According to r²SCAN+rVV10, F2MnN2 in C2/m has a calculated least direct gap of 3.08 eV.
At the hybrid DFT (HSE06) level, CrF6Fr2Tl in Fm-3m shows a calculated least direct gap of 5.54 eV and a calculated band gap with spin-orbit coupling of 5.31 eV.
At the r²SCAN+rVV10 level, Tl2PaSb2Se6 in C2/m shows a calculated least direct gap of 0.54 eV and a calculated band gap with spin-orbit coupling of 0.27 eV.
At the hybrid DFT (HSE06) level, CsO4PPb in Pnma shows a calculated least direct gap of 5.36 eV, a calculated band gap with spin-orbit coupling of 4.68 eV and a calculated least direct gap with spin-orbit coupling of 4.81 eV.
At the r²SCAN+U+rVV10 level, I4InKMn in P2_1/m shows a calculated least direct gap of 3.25 eV and a calculated band gap with spin-orbit coupling of 2.98 eV.
According to hybrid DFT (HSE06), manganese sulfate in F-43m has a calculated least direct gap of 6.06 eV.
At the hybrid DFT (HSE06) level, CsRb2MgCl5 in Immm shows a calculated least direct gap of 6.11 eV and a calculated band gap with spin-orbit coupling of 6.09 eV.
At the hybrid DFT (HSE06) level, H27N8Na2P3 in P2_1/m shows a calculated least direct gap of 3.40 eV and a calculated band gap with spin-orbit coupling of 3.36 eV.
At the hybrid DFT (HSE06) level, BC3ClCsF9 in P2_13 shows a calculated least direct gap of 8.40 eV and a calculated band gap with spin-orbit coupling of 8.37 eV.
According to hybrid DFT (HSE06), Cr2Na3ScTe6 in C2/m has a calculated least direct gap of 1.05 eV and a calculated band gap with spin-orbit coupling of 0.61 eV.
According to hybrid DFT (HSE06), AsLiMnO5 in P-1 has a calculated least direct gap of 2.84 eV.
According to hybrid DFT (HSE06), Cs2F6LiNi in C2/m has a calculated least direct gap of 3.03 eV.